DFT results

formula & symmetry & case & functional & remark & result \\
\hline
4H-carborundum & - & vanadium dopant on a Si site neighboring a H interstitial defect, 4H polytype, charge 0, spin 1, on the quasi-cubic site of Si, about Cs symmetry, nucleus: C with 3 Si at 1.84 Å and 1 V at 1.97 Å, 1.97 Å from the atom with the most spin, mean of 2 alike & r²SCAN on HSE06 geometries & in a test radical the isotropic part was over 25% off the all-electron value & isotropic HFCC for ¹³C -9.39 MHz; dipolar ¹³C hyperfine coupling constant T (A∥ = a$_{iso}$ + 2T) 1.66 MHz \\
carbon (C) & #227 & Al substitutional neighboring a Sn substitutional (AlC–SnC), charge 0, spin 1/2, about Cs symmetry, nucleus: C with 4 C at 1.48 to 1.59 Å, 2.3 Å from the atom with the most spin, mean of 2 alike & r²SCAN on HSE06 geometries & in a test radical the isotropic part was over 25% off the all-electron value & isotropic HFCC for ¹³C 35.3 MHz; dipolar ¹³C hyperfine coupling constant T (A∥ = a$_{iso}$ + 2T) 1.91 MHz \\
alpha-quartz SiO2 & P3221 & C on Si's site next to Zr on Si's site, charge -1, spin 1/2, about C1 symmetry, nucleus: C with 3 O at 1.31 to 1.38 Å, part of the defect and with the most spin & DD-PBE0 on HSE06 geometries & a lower, rearranged state exists & isotropic HFCC for ¹³C 451 MHz; dipolar ¹³C hyperfine coupling constant T (A∥ = a$_{iso}$ + 2T) 71.7 MHz; Voronoi spin population of the atom 0.669 electrons \\